Calculated properties

We ran PET-OMat-S (machine-learned potential) on CoPdCu2N [P4/mmm, #123] ((001) biaxial strain, ε = -4.5%) and found that its strain energy per atom is 43.61 meV per atom and its mean in-plane stress σ∥ (positive = tensile) is -14.91 GPa. We ran GFN1-xTB (tight binding) on ordered Al0.75Ga0.25P0.5As0.5 [Amm2, #38] (+1.6% strain along [100], no Poisson relaxation) and found that its strain energy per atom is 2.039 meV per atom and its σ (uniaxial, tension positive) is 1.828 GPa. We ran B3PW91 on zinc-blende HgTe (-1.5% strain along [110], no Poisson relaxation) (remark: doubtful: the reference from which the result counts may be unsound) and found that its strain energy per atom is 0.568 meV per atom. When ordered Mg0.5Zn0.5Te [P-4m2, #115] ((001) biaxial strain, ε∥ = -2.25%, ε⊥ = 0) is calculated with PET-OMAD-S+D3(BJ) (machine-learned potential), the strain energy per atom is 9.365 meV per atom and the mean in-plane stress σ∥ (positive = tensile) is -2.378 GPa. When Cs2GeCl5I [I4mm, #107] ((110) biaxial strain, ε∥ = +1.5%, ε⊥ = 0) is calculated with PET-OMAD-S (machine-learned potential), the strain energy per atom is 0.949 meV per atom and the mean in-plane stress σ∥ (positive = tensile) is 0.313 GPa. When NaLiAg2HfS4 [P-42m] (-2% biaxial strain in the (001) plane) is calculated with PBEsol, the strain energy per atom is 5.007 meV per atom and the mean in-plane stress σ∥ (positive = tensile) is -1.714 GPa. When GaTaO4 [Cmmm, #65] (+3% uniaxial strain parallel to [010]) is calculated with vdW-DF2, the strain energy per atom is 5.275 meV per atom and the σ (uniaxial, tension positive) is 4.728 GPa. We ran PET-OMat-S (machine-learned potential) on ZnO [P3m1, #156] ((0001) biaxial strain, ε = +1.2%) and found that its strain energy per atom is 2.423 meV per atom and its mean in-plane stress σ∥ (positive = tensile) is 2.630 GPa. When GeSi2 [I41/amd] (-1% uniaxial strain along [100]) is calculated with PBEsol, the strain energy per atom is 1.023 meV per atom and the σ (uniaxial, tension positive) is -1.540 GPa. We ran r²SCAN+D3(BJ) on AtCl3 [Cmc2_1, #36] (applied [100]–[001] shear of +1.8%) and found that its strain energy per atom is 0.131 meV per atom and its shear stress is 0.076 GPa. When ZnN6 [P2_1/c, #14] (+0.75% uniaxial strain parallel to [010]) is calculated with r²SCAN+D3(BJ)-ATM, the strain energy per atom is 0.043 meV per atom and the σ (uniaxial, tension positive) is 0.140 GPa. We ran PET-OMat-S (machine-learned potential) on ordered Sr0.5Ca0.5Sb2 [P-1, #2] ((001) biaxial strain, ε = +1%) and found that its strain energy per atom is 1.329 meV per atom and its mean in-plane stress σ∥ (positive = tensile) is 0.683 GPa. When SrTiSi2O7 [Cmcm] (+1.5% uniaxial strain along [001]) is calculated with LDA, the strain energy per atom is 2.096 meV per atom and the σ (uniaxial, tension positive) is 3.826 GPa. We ran SevenNet-l3i5 (machine-learned potential) on Sc2ZnIn [P4/mmm] (+4.5% shear strain between [100] and [001]) and found that its strain energy per atom is 3.564 meV per atom and its shear stress is 1.244 GPa. We ran PET-OMAD-S (machine-learned potential) on HfSnO4 [I-4m2, #119] ((110) biaxial strain, ε = +1.6%) and found that its strain energy per atom is 3.881 meV per atom and its mean in-plane stress σ∥ (positive = tensile) is 2.772 GPa. We ran r2SCAN on ordered Cd0.2Zn0.8S0.4Te0.6 [R3m, #160] ((10-10) biaxial strain, ε = -1.6%) and found that its strain energy per atom is 4.174 meV per atom and its mean in-plane stress σ∥ (positive = tensile) is -1.621 GPa. We ran optPBE-vdW on Li3Sb [Fm-3m] (+1.2% shear strain between [110] and [001]) and found that its strain energy per atom is 0.374 meV per atom and its shear stress is 0.570 GPa. We ran PET-OMat-S (machine-learned potential) on MoN2 [P6_3/mmc, #194] (+2.4% uniaxial strain parallel to [1-100]) and found that its strain energy per atom is 8.164 meV per atom and its σ (uniaxial, tension positive) is 12.05 GPa. We ran r2SCAN on ordered Ga0.5Al0.5N [P4/mmm, #123] (-1.5% uniaxial strain parallel to [100]) and found that its strain energy per atom is 3.374 meV per atom and its σ (uniaxial, tension positive) is -7.922 GPa. We ran r2SCAN on GaB2N2P [I-4m2, #119] ((001) biaxial strain, ε = +1.2%) and found that its strain energy per atom is 3.350 meV per atom and its mean in-plane stress σ∥ (positive = tensile) is 4.746 GPa. We ran revTPSS on cubic CeO2 ((110) biaxial strain, ε = -1.5%) and found that its strain energy per atom is 6.008 meV per atom and its mean in-plane stress σ∥ (positive = tensile) is -4.526 GPa. When Rh2In2Sn [P-3m1, #164] ((0001) biaxial strain, ε = +3%) is calculated with SevenNet-l3i5 (machine-learned potential), the strain energy per atom is 15.84 meV per atom and the mean in-plane stress σ∥ (positive = tensile) is 4.235 GPa. We ran PET-OMAD-S (machine-learned potential) on ZrCuSn [P6_3mc, #186] ((0001) biaxial strain, ε = +0.5%) and found that its strain energy per atom is 0.650 meV per atom and its mean in-plane stress σ∥ (positive = tensile) is 1.134 GPa. When palmierite-type Sr3V2O8 ((10-10) biaxial strain, ε = -3%) is calculated with PET-MAD-S 1.6 (machine-learned potential), the strain energy per atom is 15.97 meV per atom and the mean in-plane stress σ∥ (positive = tensile) is -6.222 GPa. When NbRhGe [F-43m, #216] (+1.5% uniaxial strain parallel to [110]) is calculated with MACE-MPA-0 (machine-learned potential), the strain energy per atom is 2.249 meV per atom and the σ (uniaxial, tension positive) is 2.659 GPa. We ran r²SCAN+D3(BJ)-ATM on YAgSSe [Cmm2] (+0.75% uniaxial strain along [010]) and found that its strain energy per atom is 0.367 meV per atom and its σ (uniaxial, tension positive) is 0.685 GPa. When Mg3Ga2O6 [R3m, #160] ((0001) biaxial strain, ε = -1.6%) is calculated with MACE-MPA-0 (machine-learned potential), the strain energy per atom is 5.375 meV per atom and the mean in-plane stress σ∥ (positive = tensile) is -4.803 GPa. When Na2SiSeO6 [R3] (+2.25% biaxial strain in the (11-20) plane, other dimensions held) is calculated with PBEsol, the strain energy per atom is 7.400 meV per atom and the mean in-plane stress σ∥ (positive = tensile) is 4.659 GPa. We ran LDA on AgGa3As2Se2 [P-4m2, #115] ((110) biaxial strain, ε = -1.2%) and found that its strain energy per atom is 1.783 meV per atom and its mean in-plane stress σ∥ (positive = tensile) is -1.070 GPa. We ran r2SCAN on RuAl2 [I4/mmm, #139] (+2.25% uniaxial strain parallel to [001]) and found that its strain energy per atom is 4.578 meV per atom and its σ (uniaxial, tension positive) is 4.659 GPa. We ran PET-OMat-S (machine-learned potential) on V2Mn3Al [Cmmm] (-0.8% uniaxial strain along [100]) and found that its strain energy per atom is 0.574 meV per atom and its σ (uniaxial, tension positive) is -1.881 GPa. When CN [Pnnm, #58] ((010) biaxial strain, ε = +1%) is calculated with r2SCAN, the strain energy per atom is 3.704 meV per atom and the mean in-plane stress σ∥ (positive = tensile) is 9.998 GPa.